SnSi2Ge2 [Cm] by DFT-PBEsol -> lowest zone-centre optic mode frequency (negative when imaginary) 52.50 cm⁻¹
Ru2PtAl3 [P2/m] by r2SCAN-L -> volume 13.6 A^3/atom